Simulation summary

## tetragonal MnCaPBr (P4/mmm, tetragonal)
MACE-MPA-0 (machine-learned potential) results
remark: not the ground state
ΔE_f: -0.7 eV atom⁻¹